DFT results

theta-TaN in P-6m2, Si migration by the vacancy mechanism, path: the lowest for long-range travel within one plane, on Ta's site, paired with a vacancy of Ta by RPBE (remark: not checked against measurements) → activation barrier for hopping 3.32 eV, pressure derivative of the migration barrier, dE_m/dP 4.5 Å³, slope of migration energy vs. tensile biaxial strain in the (001) plane -178 meV/%, min. dE_m/dε over orientations (uniaxial stress ∥ [100], tensile ε > 0) -94 meV/%, max. dE_m/dε over orientations (uniaxial stress ∥ [100], tensile ε > 0) -2 meV/%
diffusion of the pair of substitutional Ge and a vacancy on Si sites along the Σ5 (310)[001] symmetric tilt grain boundary in diamond-cubic Si, charge 0 by DD-PBE0 (remark: not checked against measurements) → migration energy along [1-30] 2.33 eV
NbB2 in P6/mmm, Co hopping between interstitial positions by optB86b-vdW on r²SCAN geometries (remark: not checked against measurements) → barrier to migration parallel to the (001) plane 2.11 eV, barrier to long-range 3D migration 2.47 eV, solution energy at the highest saddle point, relative to bulk Co 6.49 eV, energy cost of the true interstitial over the most stable form, where it replaces a host atom on its site 2.19 eV, diffusion barrier between interstitial sites, excluding paths that rest on a host atom's site -0.08 eV
rutile SnO2, migration of the Cl(O)–V(O) pair, path: the lowest for long-range travel, charge +3 by hybrid DFT (HSE06) (remark: not checked against measurements) → activation barrier for hopping 1.86 eV
monoclinic HfO2 in P21/c, Ar hopping between interstitial positions, path: the lowest for long-range travel within one plane, charge 0 by DFT (r2SCAN) (remark: not checked against measurements) → activation barrier for hopping 2.53 eV, pressure derivative of the migration barrier, dE_m/dP 9.7 Å³, slope of migration energy vs. tensile biaxial strain in the (001) plane -240 meV/%, slope of the hopping barrier versus tensile strain for uniaxial loading along [100] -83 meV/%
diffusion of the Sc vacancy along the Σ3 (112)[1-10] symmetric tilt grain boundary in L12 Al3Sc by DFT-PBEsol (remark: not checked against measurements) → migration energy along [1-10] 1.44 eV, migration energy along [11-1] 2.64 eV, minimum migration barrier over directions, relative to the bulk value -2.08 eV, migration barrier in the easiest direction minus the bulk's, plus the segregation energy -2.47 eV
TiAlN2 in I41/amd, W hopping between interstitial positions, ordered phase of the alloy by PBEsol on r²SCAN geometries (remark: not checked against measurements) → migration energy along [100] 2.30 eV, solution energy at the highest saddle point, relative to bulk W 12.37 eV, energy cost of the true interstitial over the most stable form, where it replaces a host atom on its site 1.86 eV, diffusion barrier between interstitial sites, excluding paths that rest on a host atom's site 1.25 eV
Al2Lu in Fd-3m, interstitial Al by DFT (r2SCAN) (remark: this method missed its lab check on diffusion in compounds) → activation barrier for hopping 0.20 eV, diffusion activation energy Q, E_f + Em, stoichiometric composition at 300 °C 4.32 eV
TiN in Fm-3m, Mo diffusion via vacancies, on the Ti sublattice, in a pair with one Ti vacancy by DFT (r2SCAN) (remark: not checked against measurements; activation energies built on it missed their lab check) → barrier to long-range 3D migration 4.23 eV, E_saddle,max (solute hops) − E_min (solute–vacancy pair) 4.23 eV
Ir in Fm-3m, Cu diffusion via vacancies, on the Ir sublattice, in a pair with one Ir vacancy by PBEsol on r²SCAN geometries (remark: not checked against measurements) → barrier to long-range 3D migration 2.44 eV, E_saddle,max (solute hops) − E_min (solute–vacancy pair) 0.90 eV, vacancy–solute binding energy, positive for attraction -0.04 eV
Si monovacancy on the mixed Ni–Si termination of L1_2-type Ni3Si(110), bulk-terminated, minimum-surface-energy termination by DFT-PBEsol (remark: the same calculation in r2SCAN missed its lab check on pure metals' adatoms; a lower path may exist) → migration energy along [001] 1.81 eV, effective diffusion barrier along [001], formation energy plus migration barrier, stoichiometric crystal at 300 °C 2.81 eV
diffusion of the Al vacancy along the coincidence interface of Al3Sc(111) with N-terminated TiN(111), 1:4 coincidence cell, rotation angle 0°, TiN strained by -3.4% and -3.4% by DFT (r2SCAN) (remark: this method missed its lab check; an idealized interface) → migration energy along [10-1] 1.28 eV, migration energy along [-12-1] 1.28 eV, minimum migration barrier over directions, relative to the bulk value 0.23 eV, migration barrier in the easiest direction minus the bulk's, plus the segregation energy -0.25 eV
the Ca vacancy on Ca-terminated C15 Al2Ca(311), ideal cut, lowest-energy termination by RPBE (remark: the same calculation in r2SCAN missed its lab check on pure metals' adatoms; its lowest form is Al vacancy plus Al on Ca's site; a lower path may exist; this ideal face wouldn't be stable in equilibrium) → migration energy along [0-11] 1.04 eV, effective diffusion barrier along [0-11], formation energy plus migration barrier, stoichiometric crystal at 300 °C 1.84 eV, ΔE_mig (∥ [0-11], relative to lowest metastable state on path) 0.98 eV
diffusion of the Mo self-interstitial in bulk tetragonal MoSi2 by RPBE (remark: the same calculation in r2SCAN missed its lab check) → barrier to migration 1.26 eV
La(ads) on the ThSi2-type LaSi2(112) surface (Si termination), bulk-terminated, minimum-surface-energy termination by DFT (r2SCAN) (remark: this method missed its lab check on pure metals' adatoms; a lower path may exist; uses lower magnetic states in which it wasn't relaxed; this ideal face wouldn't be stable in equilibrium) → migration energy along [-110] 3.05 eV, effective diffusion barrier along [-110], formation energy plus migration barrier, stoichiometric crystal at 300 °C 6.14 eV
intergranular nickel vacancy transport in CsCl-type NiAl along the Σ3 (112)[1-10] symmetrical tilt boundary by DFT-PBEsol (remark: not checked against measurements; may depend on the cell's width) → migration energy along [1-10] 1.79 eV, migration energy along [11-1] 2.20 eV, minimum migration barrier over directions, relative to the bulk value -0.85 eV, migration barrier in the easiest direction minus the bulk's, plus the segregation energy -0.87 eV
CoSi2 in Fm-3m, Ti diffusion via vacancies, on the Co sublattice, in a pair with one Co vacancy by optB86b-vdW on r²SCAN geometries (remark: not checked against measurements; an upper bound; activation energies built on it missed their lab check) → barrier to long-range 3D migration 2.43 eV, E_saddle,max (solute hops) − E_min (solute–vacancy pair) 1.73 eV
diffusion of the interstitial H along the (114)[1-10] symmetric tilt grain boundary in C11b WSi2 by DFT (r2SCAN) (remark: not checked against measurements) → migration energy along [1-10] 0.66 eV, migration energy along [22-1] 1.09 eV, minimum migration barrier over directions, relative to the bulk value 0.35 eV, migration barrier in the easiest direction minus the bulk's, plus the segregation energy -0.68 eV
Ru adatom on the (10-11) surface of hcp Ru, bulk-terminated, minimum-surface-energy termination by DFT (r2SCAN) (remark: this method missed its lab check; uses lower magnetic states in which it wasn't relaxed) → migration energy along [010] 1.02 eV, overall activation energy of [010]-direction diffusion (formation and migration combined) 1.78 eV, energy barrier to migration at right angles to [010] 1.02 eV, E_act for diffusion across [010] (formation energy + hopping barrier) 1.78 eV
NbN in P-6m2, migration of the Nb vacancy, matrix self-diffusion by DFT (r2SCAN) (remark: not checked against measurements; activation energies built on it missed their lab check) → barrier to long-range 3D migration 3.14 eV
Rh in Fm-3m, Ni diffusion via vacancies, on the Rh sublattice, in a pair with one Rh vacancy by DFT (r2SCAN) (remark: not checked against measurements) → barrier to long-range 3D migration 1.63 eV, E_saddle,max (solute hops) − E_min (solute–vacancy pair) 1.16 eV, vacancy–solute binding energy, positive for attraction 0.01 eV
C in Fd-3m, Co hopping between interstitial positions, path: the lowest for long-range travel, charge 0 by hybrid DFT (HSE06) → activation barrier for hopping 0.49 eV
3C-SiC in F-43m, H hopping between interstitial positions, path: the lowest for long-range travel, charge +1 by hybrid DFT (HSE06) (remark: not checked against measurements) → activation barrier for hopping 0.57 eV, pressure derivative of the migration barrier, dE_m/dP -0.8 Å³, lowest slope of migration energy vs. tensile biaxial strain in the (001) plane among hop orientations -8 meV/%, dE_m/dε for in-plane biaxial strain, (001) plane (ε > 0 in tension, max. over orientations) 62 meV/%, min. dE_m/dε over orientations (uniaxial stress ∥ [110], tensile ε > 0) -5 meV/%, max. dE_m/dε over orientations (uniaxial stress ∥ [110], tensile ε > 0) 71 meV/%
diffusion of the Ni self-interstitial along the coincidence interface of NiAl(110) with Ru(0001), 8:15 interface supercell, azimuthal rotation 30°, misfit strain of -0.2% and -2.2% taken up by Ru by RPBE (remark: the same calculation in r2SCAN missed its lab check; an idealized interface; may depend on the cell's width) → migration energy along [1-10] 1.26 eV